Fe2 Ge1 I2 Pb1, nanosheet, keeping the Al2PbGeI2 lattice | DFT-PBEsol | net magnetic moment: 0.86 μB/atom
nickel | WC | net magnetic moment: 0.61 μB/atom; vs lab value: saturation moment per atom 0.61 μB (fcc, 0 K)
iron arsenide (space group P63/mmc), P63/mmc before relaxation | DFT-PBE | net magnetic moment: 0.44 μB/atom
Co5 Fe4 Ni1 (space group P4/mmm) | DFT-PBEsol | net magnetic moment: 1.97 μB/atom